PBEsol+SOC run on cubic MnTe (F-43m, #216), on the lattice of MgTe finished: magnetic moment = 2.49 μ_B/atom
TM run on monoclinic La2CrMoO8 (C2, #5), +3% uniaxial strain along [001] finished: magnetic moment = 0.17 μ_B/atom
vdW-DF run on tetragonal FeNiZn2 (P4/mmm, #123) finished: magnetic moment = 0.58 μ_B/atom
mBJ run on MnGa2S4 (I-4) finished: magnetic moment = 0.71 μ_B/atom
DFT-r2SCAN run on cubic Mn2FePb (F-43m, #216) (remark: not the ground state) finished: magnetic moment = 2.62 μ_B/atom
r2SCAN+rVV10 run on kesterite Cu2MnGeS4 finished: magnetic moment = 0.00 μ_B/atom
DFT (LDA) run on cubic Cr3Si (Fm-3m, #225), -1.6% uniaxial strain along [001] (remark: doubtful) finished: magnetic moment = 0.48 μ_B/atom
LAK run on tetragonal TiCuAg (I4mm, #107) finished: magnetic moment = 0.21 μ_B/atom
DFT-PBEsol run on NbFe4 (I4/mmm) finished: magnetic moment = 1.59 μ_B/atom
r2SCAN+SOC run on tetragonal LaEr2In (P4/mmm, #123) finished: magnetic moment = 1.48 μ_B/atom
r2SCAN+rVV10 run on NiCoS2 (P-4m2), +1.5% uniaxial strain along [100], other dimensions held finished: magnetic moment = 0.00 μ_B/atom
DFT-HSE06 run on triclinic Ba2Sr4Ni2SO7 (P-1, #2) finished: magnetic moment = 0.25 μ_B/atom
LAK run on orthorhombic MnFeInGa (Pmmm, #47), -2% biaxial strain in the (010) plane finished: magnetic moment = 1.51 μ_B/atom
PBEsol+SOC run on tetragonal FeIr2Rh (I-4m2, #119), at 6 GPa finished: magnetic moment = 0.70 μ_B/atom
HSE03 run on AlCo3Ge2 (P6/mmm) finished: magnetic moment = 0.23 μ_B/atom
r2SCAN+rVV10 run on orthorhombic Ta6Cr2MoCo3 (Immm, #71) finished: magnetic moment = 0.27 μ_B/atom
TM run on cubic PtFe2 (Fm-3m, #225) finished: magnetic moment = 2.21 μ_B/atom
DFT (LDA) run on tetragonal CoCu5 (P4/mmm, #123) finished: magnetic moment = 0.26 μ_B/atom
DFT (LDA) run on rhombohedral Nb2Mn3Si (R-3m, #166) finished: magnetic moment = 0.41 μ_B/atom
WC run on hexagonal CrCoGe (P63/mmc, #194) finished: magnetic moment = 0.86 μ_B/atom
DFT-r2SCAN run on tetragonal Hf2ZrVN4 (P4mm, #99), on the lattice of Hf2ZrTiN4 finished: magnetic moment = 0.29 μ_B/atom
DFT-HSE06 run on SbCrO3 (R3c) (remark: doubtful) finished: magnetic moment = 0.00 μ_B/atom
PBEsol+SOC run on orthorhombic VMnIrNi (Pmmm, #47), +2% uniaxial strain along [100], other dimensions held (remark: doubtful) finished: magnetic moment = 0.49 μ_B/atom
DFT (LDA) run on triclinic MoN2F4 (P-1, #2), +0.8% uniaxial strain along [100] finished: magnetic moment = 0.29 μ_B/atom